With DFT-HSE06, we obtain for YNaRb$_{2}$I$_{6}$ (Fm$\bar{3}$m) a theoretical band gap of 4.14 eV. Calculations on MoBi$_{6}$O$_{12}$ (R$\bar{3}$) with DD-r2SCANH with spin-orbit coupling yield a theoretical band gap of 2.73 eV. Calculations on Ga$_{2}$CaTe$_{4}$ (Cccm) with DFT-HSE06 yield a theoretical band gap of 0.94 eV. Calculations on SmCs$_{2}$F$_{5}$ (Pnma) with GW (G₀W₀@r2SCAN) (remark: 4f levels left out) yield a theoretical band gap of 10.47 eV.